Compound  Space group  System  Theory  Remark  Result
Ni₃Al₄  C2/m, no. 12  -  vdW-DF2  doubtful: it includes the strain energy of another functional's geometry  formation energy from the elements -0.39 eV/atom
Cd₂PI (11-20)  P3m1, no. 156  4.3 Å slab  DFT (PBE)  -  EA 3.25 eV
TiSiO₄  I-4, no. 82  -  r2SCAN meta-GGA  doubtful: it includes the strain energy of another functional's geometry  mixing enthalpy with respect to I-42d SiO₂ and I-42d TiO₂ 12.31 meV/atom
Ba₂Se₃S  Pc, no. 7  -  DFT-LDA  -  D_calc 5.034 g/cm^3; mean NN distance 2.621 Å; a-axis lattice constant 9.078 Å; unit-cell parameter b 4.760 Å; lattice constant c 9.618 Å; β (conventional cell) 120.4 degrees
Li₄CdP₂ (11-20)  R-3m, no. 166  8.7 Å slab  PET-MAD-S 1.6 (machine-learned potential)  -  surface energy per unit area 0.56 J m-2
alpha-AgF₂  -  -  DFT-LDA  -  near-Fermi-level density of states (DOS, window half-width ≈ 0.4 eV) 0.590 states/eV per atom
MnFeP₂S₆  C2, no. 5  2D form, layer count 2  DFT-LDA  -  near-Fermi-level density of states (DOS, window half-width ≈ 0.2 eV) 0.873 states/eV per atom; spin polarization near E_F -15.09 %; maximum atom-resolved spin moment 3.767 μB
antifluorite K₂PtCl₆ (111)  -  5.8 Å slab  DFT (PBE)  -  surface energy per unit area 0.06 J m-2
HfTe₃  -  neutral hafnium vacancy in a sheet, 32-site supercell, μ_Hf at the Hf-rich limit  DFT (PBEsol)  doubtful  E_f 4.12 eV
HfTi₂VO₈  Cm, no. 8  -  r2SCAN meta-GGA  -  formation energy from the elements -3.29 eV/atom
L11 NiCu  R-3m  (11-20) surface, 7.4 Å film  DFT (PBEsol)  -  mean NN distance 2.395 Å; distance between the top and bottom atomic planes of the slab 6.144 Å; shortest interatomic contact 2.340 Å
Ca₂CuO₂Cl₂ (100)  I4/mmm, no. 139  7.7 Å slab  DFT (PBE)  -  near-Fermi-level density of states (DOS, window half-width ≈ 0.2 eV) 0.324 states/eV per atom